Calculated properties

According to r2SCAN-D4//ωB97X-D3(BJ), the gas-phase abstraction In(CH3)3 + CF3 → In(CH2)(CH3)2 + CHF3 has an enthalpy change of the reaction at 298 K of -18.9 kJ/mol.